Simulation summary

| formula | symmetry | case | theory | remark | result |
|---|---|---|---|---|---|
| clean monoclinic HfO2(-111) surface | - | surface Hf atom (bonded to 5 O, and to O of the adsorbate; 1.1 Å below the adsorbate-free surface's top heavy atom) beside intact adsorbed CF3COOH, surface coverage 0.76 nm⁻² | PBEsol ΔSCF on r2SCAN+rVV10 geometries | its lab check passed, but had no case like this; its calibration, in a metal, may not carry over; at best metastable, as a reacted form is lower; a bond of the surface opens; less sure for a transition metal in a compound | E_B(Hf 4f7/2) (adsorbate-free surface E_vac = 0, calibrated to one experimental line) 21.21 eV |
| 3C-SiC | F-43m | Al on Si's site next to P on Si's site, in its lowest form at each charge | DD-r2SCAN | not checked against measurements | P_min (q = 0), lowest principal value of the elastic dipole tensor P_ij (P > 0 for expansion) 0.8 eV; middle principal value of the elastic dipole tensor P_ij at q = 0 (positive = expands the crystal) 1.3 eV; elastic dipole tensor, max. principal value (q = 0, > 0 for expansion) 1.9 eV |
| sixfold-coordinated site on the α-AlF3 (01-12) surface | - | reaction Al(tfac)2* + F* + Htfac(g) → Al(tfac)3* + HF(g) (tfac = trifluoroacetylacetonate) at a top Al atom (originally bonded to 6 F), A = 1.92 nm² per surface cell | rev-vdW-DF2//r2SCAN+rVV10 | not checked against measurements; a state may be metastable | ligand uptake energy (negative = exothermic) 1.68 eV |
| hexagonal La2O3(0001) hydroxylated to 10.0 OH groups per nm² | - | band of the O-H stretch of weakly hydrogen-bonded OH bonded to three La (the higher in wavenumber of 2 such; 2 modes per cell) at the reacting site before the step O-H* + HfCl4 → O-HfCl3* + HCl, A_cell = 1.2 nm² | r2SCAN+rVV10 | one of several forms of this termination | avg. bond length (stretching bonds) 0.962 Å; bond-parallel Cartesian force constant k_∥ between the two bonded atoms 49.3 eV/Å²; hydrogen-to-oxygen distance in the hydrogen bond 2.44 Å |
| W impurity at the coincidence interface of (111)-oriented Cu and (0001)-oriented Ru | - | one impurity atom per 0.72 nm², near-coincidence match of 13:12 surface cells, in-plane rotation 16.1°, misfit accommodated by straining the ruthenium -2.7% and -2.7% | PBEsol | the same calculation in r2SCAN missed its lab check; an idealized interface, with no sites tried inside the Ru; the conductor would break within itself first | Rice-Wang ΔW_sep per solute, solute retained on the cleaved Cu surface (< 0 embrittling) 1.14 eV |
| regular Si-Si bond with added H and F near the interface of SiO2 on Si0.75Ge0.25(001) strained to Si | - | 1.6 Å from interface 1 on the Si0.75Ge0.25 side | r2SCAN | one site in one model; not checked against measurements | E_bind (free H and F atom reference, >0 = bound), q = +1 in both initial and final states 7.62 eV |
| diamond cubic elemental silicon | - | interstitial Pd (Pd_i), electrically neutral, 1x10^20 defects/cc | HSE06 (partly with r2SCAN force constants) + T-matrix and Boltzmann transport | the same calculation in r2SCAN missed its lab check; rough, as an atom is too loosely held to be harmonic | lattice contribution to the thermal conductivity at 200 K 82.0 W/m-K; lattice contribution to the thermal conductivity at 400 K 54.2 W/m-K; lattice contribution to the thermal conductivity at 600 K 40.6 W/m-K |
| amorphous InZnO_x (In/Zn = 1/2) | - | Zn atom (bonded to 6 O; to 4 O without the defect; 2.53 Å from the defect) at interstitial H (charge +1; as a hydroxyl; nearest metals Zn at 2.3 Å, Zn at 2.4 Å, In at 2.5 Å, Zn at 2.5 Å and Zn at 2.6 Å) | r2SCAN | such values missed their lab check; a learned potential made the glass | ⁶⁷Zn quadrupole coupling constant (C_Q) -16.2 MHz; asymmetry parameter of the nuclear quadrupole interaction 0.47 |
| pristine ruthenium (0001) substrate | - | O atom (bonded to C and Hf, and to Ru of the surface; one of 3 alike) of intact adsorbed Hf(OiPr)4, surface coverage 0.63 nm⁻² | r2SCAN on r2SCAN+rVV10 geometries | - | ground-state partial charge on O from Bader analysis -1.18 e; Bader charge on O in the core-hole state, including the charge of the hole -0.74 e; adsorbate's uptake of Bader electrons in response to core ionisation (overstates the charge transfer) 0.55; spread of the O 1s initial-state shifts across like atoms (highest minus lowest) 0.20 eV |
| CH3NCH2 adsorbed on Al-terminated Ni2Al3(10-11) | - | - | detailed balance with unit sticking on rev-vdW-DF2 | this method missed its lab check on binding energies | common logarithm of the desorption rate coefficient k_des in s⁻¹ at 200 °C -8.2; common logarithm of the desorption rate coefficient k_des in s⁻¹ at 300 °C -3.7; common logarithm of the desorption rate coefficient k_des in s⁻¹ at 400 °C -0.5 |
| GaP (F-43m) with 6.25% of the P atoms replaced by Ge (1.5×10²¹ cm⁻³) | - | periodic neutral impurities, r2SCAN lattice of the undoped host, spin-orbit coupling neglected | r2SCAN | not checked against measurements | Fermi level position below the VBM in a rigid-band model of the undoped host with the same number of holes 0.335 eV; N(E_F) of the undoped host with rigid bands at the same hole concentration 7.3e+21 per eV per cm³ |
| C | Fd-3m | Al on C's site next to O on C's site, charge -2, C1 symmetry | RPBE at r2SCAN's lattice | - | bond length r(O–C) in the defect centre 1.295 Å |
| α-In2Se3-type Ga2SSe2 monolayer ordered Se-Ga-S-Ga-Se upward | - | uniform polarization reversal, lattice kept fixed, initial structure has the fourfold metal at the bottom and the sixfold at the top, s = all-atom arc length along the path | r2SCAN+rVV10 | not checked against measurements | Δz of the middle anion above the metals' average at s = 0.32 Å 0.33 Å; Δz of the middle anion above the metals' average at s = 0.63 Å 0.30 Å; Δz of the middle anion above the metals' average at s = 0.95 Å 0.25 Å; Δz of the middle anion above the metals' average at s = 1.27 Å 0.19 Å; Δz of the middle anion above the metals' average at s = 1.62 Å 0.12 Å; Δz of the middle anion above the metals' average at s = 1.98 Å 0.06 Å |
| (001)-oriented fluorinated monoclinic ZrO2 with 7.5 bridging F per nm² | - | recoil ejection of Zr from the surface, kick along the outward normal to the Zr atom, which has 4 Zr-O and 2 Zr-F bonds to the surface and lies 1.14 Å below the highest atom, 1.07 nm² cell at 0 K, one trajectory after a recoil of 13.94 eV, the departing fragment being the kicked atoms with any ligands that hung on them, less any that have broken away | r2SCAN molecular dynamics | - | normal kinetic energy of the departing fragment at 141.26 fs 0.32 eV; normal kinetic energy of the departing fragment at 186.18 fs 1.11 eV; normal kinetic energy of the departing fragment at 235.54 fs 0.61 eV |
| gaseous Si(NCO)4 | - | name: tetrakis(isocyanato)silane | binary-encounter-Bethe (BEB) theory on G0W0 levels//ωB97X-D3(BJ) | not checked against measurements | total cross section for ionization by electron impact at 12 eV 0.0666 Å²; total cross section for ionization by electron impact at 15 eV 1.31 Å²; total cross section for ionization by electron impact at 20 eV 4.50 Å²; total cross section for ionization by electron impact at 30 eV 10.8 Å²; total cross section for ionization by electron impact at 50 eV 17.1 Å²; total cross section for ionization by electron impact at 70 eV 19.3 Å² |
| CH3C* → CH2C* + H* on Al/Cu-terminated η2-CuAl(001) (axes b < c < a) | - | - | RPBE//rev-vdW-DF2 | not checked against measurements | ΔE of reaction with adsorbates at infinite separation 0.44 eV |